Simulation summary

We ran transition-state theory on r2SCAN+rVV10 on the reaction O-H* + HfCl4 → O-HfCl3* + HCl at a full inhibitor layer of butyltrihydroxysilane (bound by Si(nBu)(OH)3 + H* → SiC4H11O2* + H2O; 2.8 per nm²) on amorphous SiO2 with 4.1 OH per nm² (1.45 nm² cell, gas at 10 Pa) (remark: not checked against measurements; one patch of a glass that a learned potential made; the slab has a lower form; with estimated vibrations) and found that its log10 of the net turnover frequency in s⁻¹ at 150 °C, neglecting competing reactions is -2.5, its log10 of the net turnover frequency in s⁻¹ at 250 °C, neglecting competing reactions is 0.3 and its log10 of the net turnover frequency in s⁻¹ at 350 °C, neglecting competing reactions is 2.0.